GGA-PBEsol gives Pt substituting for Pd in Pd2Si (I4/mmm) (under +1.5% of biaxial strain in the (001) plane, 1 in 16) a substitution energy E_sub of -0.2 eV.

PBE+D3(BJ) predicts that N substituting for S (next to 3 Nb) in NbWS2Se2 (P3m1) (1 in 8) has a substitution energy E_sub of 1.3 eV.

GGA-PBEsol predicts that the Si_Al defect (next to 10 Al and 3 Co) in Co₂Al₅ (No. 194) (sublattice concentration 1/20) has a substitution energy E_sub of 0.3 eV.

vdW-DF-C09 predicts that the As_Ge defect (site 4 of 4) in SiGe (No. 1) (sublattice concentration 1/16) (remark: doubtful: it includes the strain energy of another functional's geometry) has a substitution energy E_sub of 0.6 eV.

GGA-PBEsol gives Sc substituting for Y in YPt5 (P6/mmm) (1 in 6) a substitution energy E_sub of 1.1 eV.

SevenNet-0 (machine-learned potential) gives the Al_Si defect (site 1 of 3) in SnSi₃Ge₄ (No. 160) (sublattice concentration 1/12) a substitution energy E_sub of -0.1 eV.

MACE-MPA-0 (machine-learned potential) gives Ni substituting for Ir in A15 Ti3Ir (Pm-3n) (1 in 8) a substitution energy E_sub of 1.5 eV.

MACE-MPA-0 (machine-learned potential) gives the I_Te defect (site 2 of 2) in Hf₄TaS₆Te₄ (No. 164) (sublattice concentration 1/16) (remark: doubtful: it includes the strain energy of another functional's geometry) a substitution energy E_sub of -0.3 eV.